{"formula": "otherwise clean Si(001)-2×1 with an in-plane strain of +3.0%", "case": "reaction SiH2Cl* → SiH2* + Cl* (decomposition of an adsorbed fragment; the group's Cl moves to a surface Si atom that is three or more bonds from its site, and its Si atom bonds to a surface Si atom that is two bonds from its site) at the two atoms of one dimer (Si-SiH2Cl and Si-Cl), slab model with a 2.51 nm² lateral cell", "xc": "transition-state theory on HSE06-D3(BJ)//r²SCAN+rVV10", "remark": "r2SCAN+rVV10 missed its lab check on barriers; a bare dimer is flat rather than buckled in some state; on this stretched face a flat dimer may be lower; the path was followed in a higher electronic state; the reference surface relaxed to a lower form", "log10 of the rate constant of crossing the barrier in s⁻¹ (400 °C)": 6.0, "log10 of the rate constant of crossing the barrier in s⁻¹ (600 °C)": 7.4, "log10 of the rate constant of crossing the barrier in s⁻¹ (800 °C)": 8.3, "log10 of the rate constant of crossing the barrier in s⁻¹ (1000 °C)": 8.9}
{"formula": "H-terminated Ge(110) (one H per surface Ge atom)", "case": "etch step (*Ge)(*GeH)2Ge(OH) + H2O(g) + NH3(g) → (*Ge)(*GeH)Ge(OH)2 + *GeH2 + NH3(g) (H2O breaking the Ge-Ge chain bond, with NH3 as the proton's relay), simulation box with 1.36 nm² in-plane area", "xc": "transition-state theory on HSE06-D3(BJ)//r²SCAN+rVV10", "remark": "r2SCAN+rVV10 missed its lab check on barriers", "log10 of the rate constant of crossing the barrier in s⁻¹ (from the adsorbed state, 25 °C)": -22.2, "log10 of the rate constant of crossing the barrier in s⁻¹ (from the adsorbed state, 250 °C)": -7.7, "log10 of the rate constant of crossing the barrier in s⁻¹ (from the adsorbed state, 600 °C)": 0.0}